Simulation summary

With RPBE, we obtain for the Σ5 (210)[001] symmetric tilt GB in CsCl-type RuAl with Mn on Ru sites (solute coverage 0.84 atoms/nm²) (remark: not checked against measurements) a segregation energy at the most favourable site relative to the corresponding bulk RuAl site, negative if bound of -0.59 eV.